[r²SCAN+rVV10] α-cristobalite SiO2(101) surface with 4.9 single silanol groups/nm², reaction Sn-O-H* + AlMe3 → Sn-O-AlMe2* + CH4 (next cycle's ligand exchange; following O-H* + SnCl4 → O-SnCl3* + HCl and then O-SnCl3* + H2O → O-SnCl2(OH)* + HCl and then O-SnCl2(OH)* + H2O → O-SnCl(OH)2* + HCl and then O-SnCl(OH)2* + H2O → O-Sn(OH)3* + HCl; the grafted Sn is bonded to one O and one OH of the surface), 1.63 nm² supercell (remark: the starting surface has a lower form; charges from the smooth valence density): Bader charge of the reacting O atom at the transition state = -1.19 e, Bader charge of the reacting H atom at the transition state = 0.45 e, Bader charge of the reacting Al atom at the transition state = 2.33 e, Bader charge of the reacting C atom at the transition state = -0.59 e